{"compound": "Fe3CoMn2", "space_group": "P3m1, #156", "method": "PBEsol", "ΔEf [eV/atom]": 0.0}
{"compound": "Mg2CdZnSe4", "space_group": "P4/mmm, #123", "method": "r2SCAN", "ΔEf [eV/atom]": -1.0}
{"compound": "ordered CoGe0.5Si0.5", "space_group": "Pmma, #51", "method": "PET-OMat-S (machine-learned potential)", "ΔEf [eV/atom]": -0.2}
{"compound": "Zr2CN", "space_group": "Fd-3m, #227", "method": "PET-MAD-S 1.6 (machine-learned potential)", "ΔEf [eV/atom]": -1.6}
{"compound": "TaTiS3Te", "space_group": "P3m1, #156", "method": "optB88-vdW", "ΔEf [eV/atom]": -1.1}
{"compound": "RuCoIrPtSi8", "space_group": "Pmm2, #25", "method": "PBE", "remark": "doubtful: it includes the strain energy of another functional's geometry", "ΔEf [eV/atom]": -0.4}
{"compound": "La2Fe2AlSn", "space_group": "Pnma, #62", "method": "PBE", "ΔEf [eV/atom]": -0.2}
{"compound": "CuZnO2", "space_group": "R3m", "method": "MACE-MPA-0 (machine-learned potential)", "ΔEf [eV/atom]": -1.0}
{"compound": "MnLaYO4", "space_group": "I4mm", "method": "PBE", "ΔEf [eV/atom]": -2.7}
{"compound": "Ru2PtNiGe4", "space_group": "Pm, #6", "method": "PBE", "ΔEf [eV/atom]": -0.3}
{"compound": "InAl2As2P", "space_group": "P3m1", "method": "r2SCAN", "ΔEf [eV/atom]": -0.6}
{"compound": "HfNbO4", "space_group": "R-3m", "method": "r2SCAN", "remark": "doubtful: it includes the strain energy of another functional's geometry", "ΔEf [eV/atom]": -3.1}